a mean-field microkinetic model on rev-vdW-DF2 (worse than guessing on published processes) run on W thermal ALD on W(110) with WOF4 as the precursor and Zn(C2H5)2 as the co-reactant, doses: 10 Pa for 2 s then 100 Pa for 10 s, with 5 s purges (remark: this model missed its lab check; saturation is unsure, as dense layers rebuild the surface; no growth of W, with solid WC favoured; that may be false, as this functional puts deposition too far uphill; the outcome rests on a by-product's vapour pressure, which is very unsure) finished: net W growth per cycle (100 °C) = 0.031 atoms/nm²